Calculated properties

Compound; Theory; Remark; Result
surface reaction CuCl(ads) + B(ads) → Cu(ads) + BCl(ads) on Cu(111); harmonic transition-state theory on rev-vdW-DF2; "this method missed its lab check on barriers; the saddle is only one stage's, and another may be higher; DFT didn't follow the whole path"; lg(k_rev/s⁻¹) at 300 °C, site-normalised, unit coverages 4.2
Br atom transfer from adsorbed SiBr3Cl to the Si-terminated TaSi2(10-12) surface, leaving SiBr2Cl*; harmonic transition-state theory on RPBE//rev-vdW-DF2; -; "lg(k_rev/s⁻¹) at 300 °C, site-normalised, unit coverages 0.4; log10 of the reaction probability per gas-surface collision at 300 °C -12.2"